DFT results

Cr₁₅Sb in Immm, No. 71, pair in the close arrangement; HSE06; electronic density of states near the Fermi level (within about 0.4 eV) 0.452 states/eV per atom
Ni5Al3 in Cmmm; HSE06; electronic density of states near the Fermi level (within about 0.4 eV) 0.297 states/eV per atom
Mo3VTe8 in Imm2; r2SCAN+rVV10; electronic density of states near the Fermi level (within about 0.4 eV) 0.323 states/eV per atom; DOS spin polarization near E_F -12.60 %; maximum local spin moment 1.337 μ_B
Y3AsTe2 in P-3m1; r2SCAN; electronic density of states near the Fermi level (within about 0.4 eV) 0.474 states/eV per atom
CaY₃Zr₂N₆ in C2/m, No. 12, neutral V_{N} center (next to 1 Ca, 3 Y and 2 Zr), 36 atoms/cell; r2SCAN+SOC; electronic density of states near the Fermi level (within about 0.4 eV) 0.172 states/eV per atom
Ti5Fe4Ga in P4/mmm, neutral Ga vacancy, 40-atom cell; HSEsol; electronic density of states near the Fermi level (within about 0.4 eV) 0.258 states/eV per atom
Sn₂GeSi₉ in P3m1, No. 156, As_{Ge} center, 1 out of 4; OFR2; electronic density of states near the Fermi level (within about 0.4 eV) 0.154 states/eV per atom
ZrPd₁₄In in P4/mmm, No. 123; r2SCAN+SOC; electronic density of states near the Fermi level (within about 0.4 eV) 0.965 states/eV per atom
L12 Pt3Sn in Pm-3m, Cd substituting for Sn, 1 in 8; rMS-RPBEl; electronic density of states near the Fermi level (within about 0.4 eV) 0.410 states/eV per atom
TiTaW in P3m1, Mo substituting for Ta, 1 in 9; r2SCAN+rVV10; electronic density of states near the Fermi level (within about 0.4 eV) 1.042 states/eV per atom
cubic perovskite BaMoO₃ in Pm3̄m, No. 221, Hf_{Mo} center, 1 out of 8; optPBE-vdW; electronic density of states near the Fermi level (within about 0.4 eV) 0.390 states/eV per atom
CsCl-type IrAl; r2SCAN+D3(BJ)-ATM; electronic density of states near the Fermi level (within about 0.4 eV) 0.312 states/eV per atom
Y₂RuAgC in P4/mmm, No. 123, Pt_{Ag} center, 1 out of 6; PBEsol; electronic density of states near the Fermi level (within about 0.4 eV) 0.484 states/eV per atom
V₄GeSiN₂ in P6̄m2, No. 187, Ga_{Ge} center, 1 out of 4; TM (remark: doubtful: the cell isn't fully relaxed); electronic density of states near the Fermi level (within about 0.4 eV) 0.780 states/eV per atom
Fe₁₃Ir₃ in P4/mmm, No. 123; r2SCAN+rVV10; electronic density of states near the Fermi level (within about 0.4 eV) 0.528 states/eV per atom; DOS spin polarization near E_F -29.73 %; maximum local spin moment 2.971 μ_B
FePd₂Ni₅ in Pbam, No. 55, Mn_{Fe} center, 1 out of 4; PBEsol; electronic density of states near the Fermi level (within about 0.4 eV) 1.211 states/eV per atom; DOS spin polarization near E_F -48.91 %; net μ_spin per cell 27.51 μ_B; maximum local spin moment 3.345 μ_B
Ti₃Cu₄Al in Pmm2, No. 25; optB88-vdW; electronic density of states near the Fermi level (within about 0.4 eV) 0.677 states/eV per atom
Mg2Fe3P in R-3m; HSE06 (remark: not the ground state; doubtful: the run may have ended in a false, metastable or unconverged electronic or spin state); electronic density of states near the Fermi level (within about 0.4 eV) 0.453 states/eV per atom; DOS spin polarization near E_F -41.67 %
UAu₂Al in Pnma, No. 62, Nb_{U} center, 1 out of 8; PBEsol (remark: not the ground state); electronic density of states near the Fermi level (within about 0.4 eV) 1.686 states/eV per atom; DOS spin polarization near E_F 68.88 %; net μ_spin per cell 16.55 μ_B; maximum local spin moment 2.116 μ_B
Nb₄AlGeC₂ in P6̄m2, No. 187; optB86b-vdW; electronic density of states near the Fermi level (within about 0.4 eV) 0.430 states/eV per atom
Mg₅Ag₆Al in C2/m, No. 12; WC; electronic density of states near the Fermi level (within about 0.4 eV) 0.271 states/eV per atom
Hf₆PdAs₂ in P31m, No. 157; HSE06; electronic density of states near the Fermi level (within about 0.4 eV) 0.443 states/eV per atom
NbVC in Pnma, No. 62; vdW-DF3-opt2; electronic density of states near the Fermi level (within about 0.4 eV) 0.606 states/eV per atom
Sr₃Ca₄Zn in P4/mmm, No. 123, neutral Ca_{Sr} center (site 2 of 2), 32 atoms/cell; PBEsol; electronic density of states near the Fermi level (within about 0.4 eV) 1.179 states/eV per atom
Ti₂RhPtCu₂Al₂ in P4̄m2, No. 115, neutral V_{Pt} center, 32 atoms/cell; v2-sregTM; electronic density of states near the Fermi level (within about 0.4 eV) 0.616 states/eV per atom
WMo₂Ru₅ in Fmm2, No. 42, neutral Ru_{W} center, 32 atoms/cell; r2SCAN; electronic density of states near the Fermi level (within about 0.4 eV) 0.845 states/eV per atom
Y₂HfZrN₄ in P2/m, No. 10, neutral Zr_{Hf} center, 32 atoms/cell; mBEEF; electronic density of states near the Fermi level (within about 0.4 eV) 0.225 states/eV per atom
Mg₃ScPt₁₂ in P4/mmm, No. 123; PBEsol; electronic density of states near the Fermi level (within about 0.4 eV) 0.743 states/eV per atom
MgAu8Ga2 in C2/m; MS0; electronic density of states near the Fermi level (within about 0.4 eV) 0.250 states/eV per atom
TaVMo8Si6 in C2, neutral Si vacancy (next to 8 Mo and 2 Si), 32-atom cell; PBEsol; electronic density of states near the Fermi level (within about 0.4 eV) 0.661 states/eV per atom
NbWS₃Se in Pm, No. 6, neutral V_{Nb} center, 36 atoms/cell; TASK; electronic density of states near the Fermi level (within about 0.4 eV) 0.396 states/eV per atom
CoPt₃Se₈ in R3̄m, No. 166, Pd_{Pt} center, Pd doping level: 8.33%; LDA; electronic density of states near the Fermi level (within about 0.4 eV) 0.431 states/eV per atom